Simulation summary

* Sb substituting for Si at the coincidence interface of Si-terminated CoSi2(111) with N-terminated WC-type TaN(0001), one solute atom per 0.86 nm², matched at 7:12 surface cells, rotated by 10.9°, TaN strained by -2.2% and -2.2%: r2SCAN (remark: not checked against measurements; an idealized interface, with no sites tried inside the TaN; a lower structure may exist; the clean interface may be only metastable; the conductor would break within itself first; the fracture surfaces are metastable) free-surface segregation energy from a substitutional site in bulk CoSi2 (negative if bound) (solute on the CoSi2 fracture surface) -2.38 eV
* As occupying an interfacial Si site in the coincidence-matched Si-terminated CoSi2(111)/Ru(0001) heterostructure, 1 solute per 0.86 nm², 7:13 surface unit cell match, twist angle 5.2°, Ru strain 2% and 2%: r2SCAN (remark: not checked against measurements; an idealized interface, with no sites tried inside the Ru; the conductor would break within itself first) free-surface segregation energy from a substitutional site in bulk CoSi2 (negative if bound) (solute on the Ru fracture surface) -1.49 eV
* Al substituting for Co at the coincidence interface of Si-terminated CoSi2(111) with two sheets of graphene, one solute atom per 1.10 nm², matched at 3:7 surface cells, rotated by 10.9°, graphene strained by 0.1% and 0.1%: r2SCAN+rVV10 (remark: not checked against measurements; an idealized interface, with no sites tried inside the graphene) free-surface segregation energy from a substitutional site in bulk CoSi2 (negative if bound) (solute on the CoSi2 fracture surface) -1.69 eV
* S substituting for Co at the coincidence interface of Si-terminated CoSi2(111) with Si-terminated 3C-SiC(111), one solute atom per 1.10 nm², matched at 9:13 surface cells, rotated by 13.9°, SiC strained by 1.5% and 1.5%: r2SCAN (remark: not checked against measurements; an idealized interface, with no sites tried inside the SiC) free-surface segregation energy from a substitutional site in bulk CoSi2 (negative if bound) (solute on the CoSi2 fracture surface) -2.33 eV
* Cu substituting for Co at the coincidence interface of Si-terminated CoSi2(111) with Ti(0001), one solute atom per 0.86 nm², matched at 7:12 surface cells, rotated by 10.9°, Ti strained by -2.2% and -2.2%: r2SCAN (remark: not checked against measurements; an idealized interface, with no sites tried inside the Ti; the partner has distorted; the fracture surfaces are metastable; the host has moments that may be an artifact; the interface was relaxed in a higher electronic state; the conductor would break within itself first) free-surface segregation energy from a substitutional site in bulk CoSi2 (negative if bound) (solute on the CoSi2 fracture surface) -0.58 eV